DFT results

- stannite Cu2CdGeSe4 (space group I-42m), +1.6% uniaxial strain along [100], other dimensions held: r2SCAN+D3(BJ)-ATM strain energy Es 1.606 meV per atom, uniaxial stress σ (positive in tension) 1.395 GPa
- LiHgBr3 (space group C2/m), -0.5% biaxial strain in the (001) plane: r2SCAN+D3(BJ) (remark: without LO-TO splitting) highest-frequency Γ mode without LO–TO splitting 282 cm⁻¹
- IrPdCuAl (space group F-43m): PBEsol minimum optical phonon frequency ω_min at the Γ point (imaginary modes negative) 155.6 cm⁻¹, λep 0.134, electron mean free path (EMFP) at 300 K 23.62 nm
- Zr₂Ti₂PbSb (space group I4mm): vdW-DF-C09 electronic density of states near the Fermi level (within about 0.2 eV) 0.880 states/eV per atom